Simulation summary

Compound; Symmetry; Case; Functional; Remark; Result
tetragonal Fe2CoRu5Ga8; I4/mmm, No. 139; -; r2SCAN meta-GGA; doubtful; energy of formation -0.22 eV/atom
NbMoSSe3; Pmm2; Te substituting for S, 1 in 4; r2SCAN+SOC; -; density of states within about 0.4 eV of the Fermi level 0.473 states/eV per atom
trigonal Ru3CuAl2(11-20); P-3m1, No. 164; 8.4 Å thick film; r2SCAN meta-GGA; -; density of states within about 0.2 eV of the Fermi level 1.023 states/eV per atom
tetragonal LaY2AlC; P4/mmm, No. 123; -; r2SCAN+SOC; -; density of states within about 0.4 eV of the Fermi level 0.466 states/eV per atom
Ag7In6; R-3m; neutral Ag vacancy (6-fold site), 26-atom cell; DFT-LDA; doubtful; density of states within about 0.4 eV of the Fermi level 0.371 states/eV per atom
CaTiF6; Fm-3m; -; SCAN; -; "calculated widest gap near the Fermi level 5.287 eV; calculated gap between filled and empty levels 5.287 eV"
Mg3SSe2; Immm; (100) surface, 7.6 Å film; HSE06 hybrid DFT; -; calculated smallest direct gap 2.402 eV
kyanite (Al2SiO5); -; Be substitutional on Si (site 1 of 2), 1 out of 4; DFT (PBEsol); -; substitution energy 5.91 eV